Computed values

Q: What does r2SCAN+rVV10 give for beryllium diboride [Cmcm]?
A: The ΔEf is -0.1 eV/atom.
When BeB2 (phase not stated) is measured, the formation enthalpy is -15.5 kcal/mol (298 K).

Q: What does r²SCAN give for MgLa2Ge2 [P4/mbm]?
A: The ΔEf is -0.9 eV/atom.

Q: What does r²SCAN give for LiH5TeO6 [P1]?
A: The ΔEf is -1.2 eV/atom.

Task: estimate the r²SCAN result for Co4Fe2GdSi2 [P4/mmm].
Answer: ΔEf -0.4 eV/atom

Q: What does r²SCAN give for TaCoNi [Imma] (no spin)?
A: The ΔEf is -0.1 eV/atom.

Q: What does r²SCAN give for BeB2O4 [I-42d]?
A: The ΔEf is -2.6 eV/atom.

Task: estimate the r²SCAN result for Li3NiGa2 [Imm2].
Answer: ΔEf -0.3 eV/atom

Q: What does PBE give for BaAs3 [C2/m]?
A: The ΔEf is -0.6 eV/atom.

Q: What does r²SCAN give for AuCu4Sc [P6_3mc]?
A: The ΔEf is -0.3 eV/atom.

Task: estimate the PBE result for magnesium hydroxychloride [P6_3mc] (spin-restricted).
Answer: ΔEf -1.8 eV/atom
Experimentally, Mg(OH)Cl (phase not stated) has a formation enthalpy of -2.074 eV/atom (298 K).

Q: What does r²SCAN give for Lu2O2S [P63/mmc]?
A: The ΔEf is -3.5 eV/atom.

Task: estimate the r²SCAN result for AlReSi [Fdd2].
Answer: ΔEf -0.4 eV/atom

Q: What does PBE give for NaAuI4O12 [P1]?
A: The ΔEf is -0.4 eV/atom.

Q: What does r2SCAN+U give for TaNi2Lu3O9 [Pna2_1]?
A: The ΔEf is -3.0 eV/atom.

Q: What does r2SCAN+rVV10 give for AgBiPd2O6 [Cmmm]?
A: The ΔEf is -0.6 eV/atom.

Task: estimate the r²SCAN result for Ba4Fe3ZrO12 [Im-3].
Answer: ΔEf -2.6 eV/atom

Q: What does HSE06+D3 give for indium(III) bromide [P6_3/mmc]?
A: The ΔEf is -0.8 eV/atom.
As measured, InBr3 (C2/m) has a formation enthalpy of -428.9 kJ/mol, or -1.111 eV/atom (298 K).

Q: What does r²SCAN give for Ga2Mg [P6_3/mmc]?
A: The ΔEf is -0.1 eV/atom.
Experimentally, Ga2Mg (phase not stated) has a formation enthalpy of -34.2 kJ/mol (referred to solid Mg and solid Ga).

Q: What does r2SCANh give for SnO2 [P-31m]?
A: The ΔEf is -1.8 eV/atom.
As measured, SnO2 (tetragonal, P42/mnm) has a formation enthalpy of -581 kJ/mol (293 K).

Q: What does r2SCAN+rVV10 give for NdLi8C [I4/mmm]?
A: The ΔEf is 0.1 eV/atom.

Q: What does r2SCAN+rVV10 give for β-platinum(II) bromide?
A: The ΔEf is -0.3 eV/atom.
In experiments on PtBr2 (phase not stated), the formation enthalpy is -82 kJ/mol, or -0.283 eV/atom (298 K).

Task: estimate the PBE result for RhIr2Si [I4/mcm].
Answer: ΔEf -0.5 eV/atom

Q: What does r2SCAN+D4 give for PCl4 [P-42_1m]?
A: The ΔEf is -0.8 eV/atom.

Task: estimate the r²SCAN result for NpCm2Si2 [P4/mbm].
Answer: ΔEf -0.6 eV/atom

Task: estimate the r²SCAN result for pyrite-type zinc disulfide.
Answer: ΔEf -0.5 eV/atom

Q: What does r²SCAN give for Fe2MnSe4 [I222]?
A: The ΔEf is -0.5 eV/atom.

Task: estimate the r²SCAN result for K2CuScF6 [Fm-3m].
Answer: ΔEf -3.1 eV/atom

Q: What does r2SCAN+rVV10 give for 2H-LiTaS2 [P63/mmc]?
A: The ΔEf is -1.5 eV/atom.

Q: What does r2SCAN+rVV10 give for RhGa3O6 [R3]?
A: The ΔEf is -1.8 eV/atom.

Q: What does HSE06 give for rubidium calcium fluoride [P4/mmm]?
A: The ΔEf is -3.4 eV/atom.

Q: What does r²SCAN give for Al3Hf3C5 [P6_3/mmc]?
A: The ΔEf is -0.7 eV/atom.

Q: What does r²SCAN give for Bi2Cd2Rb [P-3m1]?
A: The ΔEf is -0.2 eV/atom.